Computed values

*AlH₃Cl → *AlH₂Cl + *H on the Al/Co-terminated CoAl(110) facet by harmonic transition-state theory on r2SCAN+rVV10//rev-vdW-DF2 (remark: the same calculation in rev-vdW-DF2 missed its lab check on barriers; the barrier may be too low, as DFT didn't follow the whole path; the slab's lower magnetic state isn't used) => log10 of the forward rate constant in s⁻¹ (200 °C) 13.0, log10 of the forward rate constant in s⁻¹ (300 °C) 13.0, log10 of the forward rate constant in s⁻¹ (400 °C) 13.1, log10 of the backward rate constant in s⁻¹ (300 °C, per site at unit coverages) 3.2
the reaction MoH((CH3)3CN)2Cl* → Mo((CH3)3CN)2Cl* + H* on Mo(110) by harmonic transition-state theory on rev-vdW-DF2 (remark: this method missed its lab check on barriers; a ligand is bound by another atom than usual) => log10 of the forward rate constant in s⁻¹ (200 °C) 7.8, log10 of the forward rate constant in s⁻¹ (300 °C) 8.8, log10 of the forward rate constant in s⁻¹ (400 °C) 9.4
amorphous In-Ga-Zn oxide (In:Ga:Zn = 3:1:1), O atom (bonded to 2 In and 1 Zn at 1.88 to 2.09 Å), defect-free, quenched sample 2 by r2SCAN with semicore states (remark: such values missed their lab check; a learned potential made the glass) => quadrupole coupling C_Q of ¹⁷O 5.50 MHz
cluster of 6 Sb atoms on a WS₂ monolayer, lowest total energy among the structures sampled, no cluster-surface reaction by r2SCAN+rVV10 (remark: this method missed its lab check) => binding energy per atom against isolated adatoms (positive if bound) 2.12 eV, energy to detach one atom as an isolated adatom 2.58 eV, binding energy per atom against free atoms (positive if bound) 2.36 eV, energy to split into adsorbed clusters of 4 and 2 atoms 1.35 eV, energy to split into adsorbed clusters of 3 and 3 atoms 2.59 eV
3C-SiC, Se_C, charge state +2 by DFT (PBEsol) => distance from Se to Si (the 4 nearest Si) 2.24 Å, stretching force constant between Se and Si (the 4 nearest Si) 11.1 eV/Å²
a-SiO₂ (4.1 OH/nm²), reaction O-H* + HfCp(NMe2)3 → O-Hf(C5H5)(NMe2)2* + HNMe2 (HfCp(NMe2)3 = (cyclopentadienyl)tris(dimethylamido)hafnium) at a full inhibitor layer of HCOOH (bound by HCOOH + OH* → CHO2* + H2O; 4.1 per nm²), less one molecule per cell,, surface cell area 1.45 nm² by rev-vdW-DF2//r2SCAN+rVV10 (remark: not checked against measurements; from a constrained structure, not a true saddle; one patch of a glass that a learned potential made; other bonds change too; the slab has a lower form) => transition-state energy (relative to the separated reactants) -1.31 eV, shift of the transition-state energy by the inhibitor (inhibited less uninhibited surface, each at its best site) 0.15 eV
fcc Ir(100) with one adsorbed Al atom per cell, 118 Å² surface cell by PBEsol + Boltzmann transport (remark: the same calculation in r2SCAN missed its lab check) => diffuseness 1 - p of electron scattering (share of drift momentum lost, 0 if specular) 0.377, added resistivity times thickness per surface of a thick film 2.77 μΩ cm nm, diffuse-scattering cross-section per defect 13.5 Å², rise in resistivity times thickness over the clean surface's, scaled to one defect per nm² 0.99 μΩ cm nm
wurtzite AlN (P6₃mc), diffusion of the Ga_Al-V_Al complex, path: the lowest for long-range travel within one plane, charge -3 by HSE06 hybrid DFT (remark: a rival form or path lies close; not checked against measurements) => lowest principal value of the saddle's elastic dipole less the ground state's orientation average (positive if it expands the crystal) -14.2 eV, middle principal value of the saddle's elastic dipole less the ground state's orientation average (positive if it expands the crystal) -1.8 eV, highest principal value of the saddle's elastic dipole less the ground state's orientation average (positive if it expands the crystal) 4.1 eV
Re (P6₃/mmc), vacancy-mediated silicon diffusion, Re-site substitutional–vacancy pair, vacancy also on the Re site by RPBE on r2SCAN geometries (remark: the same calculation in r2SCAN missed its lab check on differences between solutes) => activation energy of diffusion with equilibrium vacancies 4.29 eV, activation energy of diffusion at a fixed vacancy concentration 1.16 eV
tetragonal polymorph of Hf₀.₅Zr₀.₅O₂ (P42/nmc) with titanium replacing 18.8% of the host cations, zero stress, one Hf₁₃Zr₁₃Ti₆O₆₄ special quasirandom structure (SQS) by DFT-LDA (remark: not checked against measurements; the tetragonal cell is distorted, and is tetragonal only on average) => shortest edge of the pseudocubic cell 4.983 Å, middle edge of the pseudocubic cell 4.989 Å, longest edge of the pseudocubic cell 5.149 Å
zinc-blende SiGe, Pd_Si, chemically ordered alloy, total spin moment of 1 μ_B in the +1 charge state and 0 μ_B in the 0 charge state by HSE06 hybrid DFT (remark: the same atoms are lower as another defect; the spin is unsure; such energies were too low in their lab check) => vertical emission energy if radiative (electron capture at charge +1) 0.74 eV, vertical photoionization energy (electron release from charge 0) 0.99 eV, vertical emission energy if radiative (hole capture at charge 0) 0.10 eV, vertical photoionization energy (hole release from charge +1) 0.36 eV
the gas-phase dissociative electron attachment e⁻ + TiCl3(OPh) → TiCl3 + OPh⁻ by r2SCAN-D4//ωB97X-D3(BJ) (remark: not checked against measurements) => thermochemical threshold energy at 0 K 1.27 eV
silicon–palladium neutral-atom pair in isolation, lowest-energy electronic solution found, vs. two non-interacting atoms by scalar-relativistic LDA (remark: not checked against measurements) => interaction energy (0.2 Å apart) 11474.8 eV, interaction energy (0.25 Å apart) 7033.9 eV, interaction energy (0.3 Å apart) 4633.6 eV, interaction energy (0.35 Å apart) 3227.1 eV, interaction energy (0.4 Å apart) 2286.4 eV, interaction energy (0.45 Å apart) 1634.7 eV
SiH₃F adsorbed on the Si-terminated CoSi₂(111) surface by detailed balance with unit sticking on rev-vdW-DF2 (remark: this method missed its lab check on binding energies) => log10 of the desorption rate constant in s⁻¹ (200 °C) 12.5, log10 of the desorption rate constant in s⁻¹ (300 °C) 12.7, log10 of the desorption rate constant in s⁻¹ (400 °C) 12.9
wurtzite GaN, V_Ga–V_N complex, charge +1, spin 1/2, about C1 symmetry, nucleus: N with 4 Ga at 1.95 Å, 2.98 Å from the atom with the most spin by HSE06 hybrid DFT => net p spin on the atom (in its PAW sphere) 0.027 electrons
surface reaction Ta(NH)Cl(a) → Ta(NH)(a) + Cl(a) on the N termination of ε-TaN(101̄1) by rev-vdW-DF2 (remark: this method puts whole depositions too far uphill) => reaction energy (each species adsorbed separately) 0.25 eV